Calculated properties

We ran PBE+D3(BJ) on MgTe [Fm-3m] (started as P3221) (remark: doubtful) and found that its bulk modulus is 55 GPa. We ran PET-MAD-S 1.6 (machine-learned potential) on HfN7Nb4Ta2 [Cm, monoclinic] and found that its bulk modulus is 258 GPa. When kesterite Cu2HgSe4Sn is calculated with SevenNet-l3i5 (machine-learned potential), the bulk modulus is 53 GPa. We ran MACE-MPA-0 (machine-learned potential) on CoCuRu [I4mm, tetragonal] and found that its bulk modulus is 184 GPa. We ran PBE on Cd3SSe5Zn3 [P3m1, trigonal] and found that its bulk modulus is 51 GPa. We ran PET-OMAD-S+D3(BJ) (machine-learned potential) on Bi2SbScSe6 [R3m, rhombohedral] and found that its bulk modulus is 46 GPa. We ran PBE+D3(BJ) on AlSbSe2Te [R3m, rhombohedral] and found that its bulk modulus is 38 GPa. When Al4PAsSb2 [P3m1] is calculated with PBEsol, the bulk modulus is 63 GPa. When HfCd2 [Fd-3m] is calculated with r2SCAN, the bulk modulus is 103 GPa. We ran PBE on Rh [Fm-3m] and found that its bulk modulus is 258 GPa. In the lab, it shows a bulk modulus of 280 GPa (fcc, 298 K, annealed). When B8CrMn [P2/m, monoclinic] is calculated with SevenNet-l3i5 (machine-learned potential), the bulk modulus is 203 GPa. We ran r2SCAN on cubic lead titanate [Pm-3m, cubic] and found that its bulk modulus is 193 GPa. When PbTiO3 (tetragonal perovskite, P4mm) is measured, the bulk modulus is 88 GPa (single crystal, Brillouin light scattering). We ran PBEsol on ReS6Sr2V [Fm-3m, cubic] and found that its bulk modulus is 91 GPa. We ran MACE-MPA-0 (machine-learned potential) on MgInAlO4 [R3m] and found that its bulk modulus is 154 GPa. We ran PET-OMat-S (machine-learned potential) on AlIn2Sb3 [I-4m2, tetragonal] and found that its bulk modulus is 40 GPa. We ran MACE-MPA-0 (machine-learned potential) on beta-strontium bromide [Fm-3m, cubic] and found that its bulk modulus is 28 GPa. We ran PET-MAD-S 1.6 (machine-learned potential) on PbMg2Se3 [P-3m1] and found that its bulk modulus is 59 GPa. We ran PBEsol on perovskite-type RbNbO3 [Amm2] and found that its bulk modulus is 107 GPa. When CoMo2Ni2 [I4mm, tetragonal] is calculated with MACE-MPA-0 (machine-learned potential), the bulk modulus is 207 GPa. We ran MACE-MPA-0 (machine-learned potential) on CHfW [Pnma, orthorhombic] and found that its bulk modulus is 221 GPa. We ran PBEsol on CSi7Sn2 [P1, triclinic] (remark: doubtful: it relaxed to a cell whose proportions differ from the given one's by over 8%) and found that its bulk modulus is 84 GPa. We ran PBE on Hf2Sn2PI [P4mm] and found that its bulk modulus is 89 GPa. When InN3ScY [Imm2, orthorhombic] is calculated with MACE-MPA-0+D3(BJ) (machine-learned potential), the bulk modulus is 184 GPa. When FeNi5 [P-3m1, trigonal] is calculated with PET-OMat-S (machine-learned potential), the bulk modulus is 175 GPa.